The (110) surface of NbWMo₂ in F4̄3m (film thickness 9.0 Å) was studied in HSE06, where its calculated Eg equals 0.00 eV.
Within HSE06, SnGe₃C₄ in Cm is found to have a calculated Eg of 0.87 eV.
Within OFR2, a neutral Sc vacancy in ScTiCu4Al2 in P4/mmm (32-atom cell) is found to have a density of states within about 0.4 eV of the Fermi energy of 0.421 states/eV per atom.
Within r2SCAN, the (110) surface of Ti₂TaNi in P4/mmm (film thickness 6.3 Å) is found to have a calculated Eg of 0.00 eV.
Within BLYP, the (100) surface of Co₃Si in Cmcm (film thickness 9.3 Å) is found to have a total magnetic moment per atom of 0.77 μ_B/atom.
Ba₂PN₃ in P1̄ was studied in r²SCAN+rVV10, where its calculated width of the largest electronic gap close to EF equals 2.195 eV and its calculated HOMO-LUMO gap equals 2.195 eV.
Within HISS, the (112̄0) surface of TiCuAl₂ in R3̄m (film thickness 4.2 Å) is found to have a density of states within about 0.2 eV of the Fermi energy of 0.396 states/eV per atom.
CdSnZn₂Te₄ in I4̄ was studied in PET-OMat-S (machine-learned potential) (remark: without LO-TO splitting), where its ω_max(Γ) equals 160 cm-1.
Within PBEsol, the (100) surface of UNi₂As₂ in P4/nmm (film thickness 6.2 Å) is found to have a ⟨dNN⟩ of 2.415 Å, a geometric slab thickness excluding atomic radii of 4.798 Å and a shortest interatomic distance of 2.262 Å.
Within PBEsol, Ti₉In₂Pd₁₆ in C2/m (large pair separation) is found to have a density of states within about 0.4 eV of the Fermi energy of 0.524 states/eV per atom and a pair binding energy (negative = bound) of 0.087 eV.
Within PBEsol, iron replacing platinum in NbPtSi in Pnma (1 in every 8 substituted) is found to have a ΔE_sub of 0.28 eV.
silver(I) selenate in Fddd was studied in HSE06, where its formation energy per atom equals -0.49 eV atom⁻¹. Experiment gives it a formation enthalpy of -396.22 kJ/mol (298 K).